First-principles data

bcc Mo, substitutional cerium dopant (CeMo), 1 in 32 | MGGAC (remark: doubtful) | density of states within about 0.4 eV of the Fermi level 0.627 states/eV per atom
VWTa₂S₈ in No. 25 | v2-sregTM | density of states within about 0.4 eV of the Fermi level 0.382 states/eV per atom | spin polarisation near the Fermi level -12.35 % | largest spin moment on one atom 1.170 μB